Calculated properties

| Crystal | Space group | Case | Functional | Remark | Result | measured |
|---|---|---|---|---|---|---|
| rhombohedral Au6AsPS6 | R3 | - | GGA-PBEsol | - | longitudinal speed of sound in a polycrystal 2.403 km/s; transverse speed of sound in a polycrystal 1.109 km/s; elastic Debye temperature 135.9 K | - |
| β-silicon nitride | - | In(Si), 1 in 12 | r²SCAN | doubtful: the moment doesn't fit the electron count, so bands are partly filled on this k-mesh | net spin moment of the cell 0.722 μB; largest spin moment on one atom 0.166 μB | - |
| orthorhombic ordered WS0.5Se1.5 | Pmn2_1 | sheet, 1 layer | PET-OMAD-S+D3(BJ) (machine-learned potential) | - | cleavage energy 0.91 J/m² | - |
| Ge4Bi3SbTe10 | Pm | - | r²SCAN | doubtful: the k-mesh, or the interpolation on it, may be too coarse | density 6.419 g/cm³; mean distance to the nearest neighbour 2.845 Å; lattice constant a 9.770 Å; lattice constant b 6.050 Å; lattice constant c 10.14 Å; β of the conventional cell 92.42 ° | - |
| GaSb | P3m1 | neutral H interstitial, 36-atom cell, Sb-rich | r²SCAN | doubtful | defect formation energy 1.39 eV | - |
| WGeSi | I4mm | Ga substituting for Ge, 1 in 9 | GGA-PBEsol | - | substitution energy -0.11 eV | - |
| monoclinic SnSSe | Cm | sheet, 2 layers | PBE+D3(BJ) | doubtful | mean electron mass 0.34 electron masses | - |
| tetragonal NbMoCr2N2 | P4mm | (110) face, 6.4 Å film | GGA-PBEsol | doubtful: it includes the strain energy of another functional's geometry | surface energy 2.25 J/m² | - |
| monoclinic ordered Mg0.6Zn0.4O | C2/m | (100) face, 8.7 Å film | PBE+D3 | - | electron affinity 4.10 eV | - |
| rhombohedral ordered Mg0.4Zn0.6O | R3m | Mn(Zn) (site 3 of 3), 16.7% Mn | GGA-PBEsol | - | computed gap between filled and empty levels 0.000 eV | - |
| gallium(III) oxide (Ga2O3) | - | (100) film, about 12 Å thick, with Al for the outermost Ga | HSE06@PBE | - | ionization potential 8.09 eV | - |
| wurtzite InP | P63mc | (10-10) surface, 10.7 Å film | HSE06@PBE | - | electron affinity 3.69 eV | InP (cubic, F-43m): electron affinity 4.38 eV |
| lanthanum aluminum germanide (LaAlGe) | - | (110) film, about 8 Å thick, with Sn for the outermost Al | r²SCAN | - | density of states within about 0.2 eV of the Fermi level 0.458 states/eV per atom | - |
| zincblende zinc(II) oxide | - | Al(Zn), 1 in 16 | DFT-LDA | - | computed widest gap near the Fermi level 0.846 eV; computed gap between filled and empty levels 0.000 eV | undoped ZnO (zinc blende, F-43m): band gap 3.27 eV |
| trigonal ordered Hg0.5Zn0.5Se0.5Te0.5 | P3m1 | (11-20) face, 12.9 Å film | PBEsol+D3(BJ) | doubtful: it includes the strain energy of another functional's geometry | surface energy 0.45 J/m² | - |
| aluminum antimonide (AlSb) | - | (110) face, 13.1 Å film | HSE06@PBE | - | computed smallest direct gap 1.808 eV | bulk AlSb (zincblende, F-43m): smallest direct gap 2.3 eV (295 K, critical point E0, electroreflectance) |
| tetragonal RbZrFeAs2 | I-4m2 | - | GGA-PBEsol | - | energy of formation -0.50 eV per atom | - |
| BaGe3 | P63/mmc | (10-11) surface, 7.7 Å film | GGA-PBEsol | - | work function 3.75 eV | - |
| rhombohedral Y3In2N5 | R-3m | (11-20) face, 5.2 Å film | r²SCAN | - | electron affinity 3.19 eV | - |
| hexagonal NbWS2Se2 | P-6m2 | neutral V(Se), 24-atom cell | r2SCAN+D3(BJ) | - | mean outward shift of the defect site's first shell of neighbours -0.077 Å; largest shift of a host atom 0.091 Å | - |
| ordered Al0.5Ga0.5Te | - | Pb(Ga) in a sheet, 20% Pb | r2SCAN+rVV10 | - | net spin moment of the cell 1 μB; largest spin moment on one atom 0.154 μB | - |
| cubic Ba2AgSb | Fm-3m | (110) face, 8.7 Å film | GGA-PBEsol | doubtful: the gap is so narrow that the bands may be crossed or inverted | computed smallest direct gap 0.191 eV | - |
| rhombohedral NaBiSe2 | R3m | (11-20) face, 7.4 Å film | HSE06@PBE | - | electron affinity 3.43 eV | - |
| rock-salt PbSe | Fm-3m | (001) surface, 12.4 Å film | MACE-MPA-0 (machine-learned potential) | - | surface energy 0.15 J/m² | - |